[r²SCAN+D3(BJ)] C18H12F4 (space group P-1): formation energy per atom = -0.27 eV per atom
[DFT (PBEsol)] PdAu2Sn4 (space group R-3m): formation energy per atom = -0.27 eV per atom